MoVP₂ (molybdenum vanadium phosphide) (space group Imm2) | DFT-PBE | ρ_calc 6.194 g/cc | average nearest-neighbor distance 2.424 angstrom | length of lattice vector a 3.195 angstrom | lattice constant b 3.214 angstrom | unit cell dimension c 10.90 angstrom | average distance from the Mo site to its 6 nearest neighbors 2.458 angstrom